Simulation summary

| compound | symmetry | functional | theoretical band gap [eV] |
|---|---|---|---|
| CaWON2 | P1 | HSE06 | 1.6 |